Simulation summary

Ni substituting for Si at the (110) twin boundary in MnP-type NiSi, one antisite atom per 0.68 nm² by RPBE (remark: not checked against measurements) → lowest segregation energy, referenced to a substitutional site in bulk NiSi (negative values favour segregation) -0.93 eV